Simulation summary

[r²SCANh] Mg2ZnSe2S in Cmc2_1: theoretical band gap E_g = 3.71 eV